Simulation summary

Compound  Space group  Case  Theory  Remark  Result
LaMg4Cu  P-62m  geometry optimized at the r²SCAN level  LAK + Boltzmann transport with a constant mean free path  the same calculation in r2SCAN missed its lab check; so anisotropic that a polycrystal's value can lie far from the mean  weak-field ordinary Hall coefficient at 295 K with the magnetic field along the a axis 1.67 ×10⁻¹⁰ m³/C; ordinary part of the weak-field Hall coefficient at 295 K for H//c (R_H < 0 if electron-like) 6.88 ×10⁻¹⁰ m³/C; ordinary ⟨R_H⟩ (295 K, B → 0, orientation average) 3.40 ×10⁻¹⁰ m³/C
amorphous In-Ga-Zn oxide (In:Ga:Zn = 3:1:2)  -  In atom (bonded to 5 O; to 6 O without the defect; 2.45 Å from the defect) at an O vacancy (charge 0; the missing O was bonded to 2 In and 1 Ga; nearest metals Ga at 1.5 Å, In at 1.8 Å, In at 2.5 Å, Ga at 3.4 Å and Zn at 3.5 Å)  r²SCAN  not checked against measurements; a learned potential made the glass; with the core hole its sign may differ  initial-state indium 1s core-electron binding energy minus its mean value in the film without defects -0.29 eV; initial-state contribution to the In 1s binding energy shift, referenced to the same atom with no defect present 0.13 eV
the reaction CH3CH2CH2CH3* → CH3CH2CH2CH2* + H* on Ni/Si-terminated NiSi(010) (axes b < a < c)  -  -  harmonic transition-state theory on r2SCAN+rVV10//rev-vdW-DF2  the same calculation in rev-vdW-DF2 missed its lab check on barriers  lg(k_fwd/s⁻¹) at 200 °C 0.8; lg(k_fwd/s⁻¹) at 300 °C 2.6; lg(k_fwd/s⁻¹) at 400 °C 4.0; log10 of the site-normalized backward rate constant in s⁻¹ at unit coverages, 300 °C -4.0; log10 of the probability of reaction per surface impingement from the gas at 300 °C -9.2
CH3Cl* on Si-terminated t-WSi2(112)  -  -  detailed balance with unit sticking on rev-vdW-DF2  this method missed its lab check on binding energies  desorption rate constant at 200 °C, log10(k/s⁻¹) 11.1; desorption rate constant at 300 °C, log10(k/s⁻¹) 11.5; desorption rate constant at 400 °C, log10(k/s⁻¹) 11.8